Calculated properties

r2SCAN gives an In atom (bonded to 5 O; 3.30 Å from the defect) at interstitial H (charge -1; as H on metal; nearest metals In at 1.8 Å, In at 2.0 Å, Ga at 3.0 Å, Ga at 3.0 Å and In at 3.1 Å) in amorphous InGaZnO4 (remark: not checked against measurements; a learned potential made the glass; usually not the lowest form at this charge; includes a lasting rearrangement of the glass; without the cell's charged background, about 0.2 eV higher per unit of positive charge; with the core hole its sign may differ) an initial-state In 1s binding energy relative to the average for indium in the defect-free film of -0.27 eV and an initial-state contribution to the In 1s binding energy shift, referenced to the same atom with no defect present of -0.03 eV.